First-principles data

1. monoclinic AlGa3In2P6 in Cm, #8: PET-OMat-S (machine-learned potential) ΘD (elastic) 375.4 K
2. tetragonal CoPdCaP2 in I-4m2, #119: PET-OMat-S (machine-learned potential) ΘD (elastic) 434.8 K
3. tetragonal ZrSnBa2O6 in P4/mmm, #123: GGA-PBEsol ΘD (elastic) 515.9 K
4. tetragonal Ti5Hf3N8 in P4mm, #99: SevenNet-l3i5 (machine-learned potential) ΘD (elastic) 573.0 K
5. monoclinic Al4Ga2PAs5 in Cm, #8: GFN1-xTB (tight binding) ΘD (elastic) 324.9 K
6. trigonal Mo3W4N7 in P3m1, #156: PET-OMat-S (machine-learned potential) ΘD (elastic) 488.3 K
7. paraelectric hexagonal GaYO3: GGA-PBEsol ΘD (elastic) 534.7 K
8. monoclinic Ge3Sn in Cm, #8: GFN1-xTB (tight binding) ΘD (elastic) 261.1 K
9. monoclinic AlB4P5 in Cm, #8: PET-OMat-S (machine-learned potential) ΘD (elastic) 839.0 K
10. Hf3Si3N8 in R3: GGA-PBEsol ΘD (elastic) 467.7 K
11. ZnTe in R3m: PET-OMat-S (machine-learned potential) ΘD (elastic) 199.8 K [measured: ZnTe (F-43m): Debye temperature 223 K]
12. In2AlAs3 in I-4m2: GGA-PBEsol ΘD (elastic) 271.6 K
13. orthorhombic AlGa3P2Sb2 in Amm2, #38: GGA-PBE ΘD (elastic) 323.4 K
14. tetragonal AlGaP2 in P-4m2, #115: GGA-PBE ΘD (elastic) 472.8 K
15. CuPt-ordered InGaSb2 in R3m: GGA-PBEsol (remark: doubtful) ΘD (elastic) 211.9 K
16. orthorhombic IrRu3O8 in Cmmm, #65: GGA-PBE ΘD (elastic) 534.0 K